Task: estimate the r²SCAN result for Sc₂AgGa₃ (Fmmm).
Answer: Ag-site V_zz 7.91 ×10²¹ V/m² and silver electric field gradient (EFG) asymmetry parameter 0.00

Q: What does r²SCAN give for NiPt (Pmma)?
A: The magnetization M is 0.68 μ_B/atom.
As measured, NiPt (disordered, Fm-3m) has a saturation moment per atom of 0.25 μB (disordered, vibrating sample magnetometer).